First-principles data

[DFT (r2SCAN)] AlCdGaS4, isolated sheet, keeping the AlGaMgS4 lattice (remark: doubtful): E_vac − EF = 6.75 eV
[DFT-PBEsol] MoSeTaTe3, isolated sheet, uniaxial strain of +0.5% in the sheet plane, transverse to the shortest primitive vector (remark: doubtful): E_vac − EF = 4.88 eV
[rev-vdW-DF2] Ge2MnS4, isolated sheet: E_vac − EF = 5.77 eV
[PBEsol+SOC] S3SeSnTi, isolated sheet, under an in-plane biaxial strain of +1% (remark: doubtful): E_vac − EF = 5.92 eV
[DFT-PBEsol] Ni3Te8V, isolated sheet (remark: not the ground state): E_vac − EF = 4.54 eV
[DFT-PBE] MoSSe, sheet: E_vac − EF = 5.25 eV
[DFT (LDA)] HfSe4Ti, isolated sheet, uniaxial Δa/a0 = +2%, with a the shortest lattice vector: E_vac − EF = 5.56 eV
[DFT-PBE] HfSe2SnTe2, isolated sheet (remark: doubtful): E_vac − EF = 5.42 eV